compound	space group	system	functional	result
Ge2Bi2Te5	Cm	+1.6% biaxial strain in the (100) plane	GLLB-SC	calculated energy gap 0.63 eV
Zr3Cu	Pm-3m	-	EAM (force field)	mean atomic volume 20.0 Å^3/atom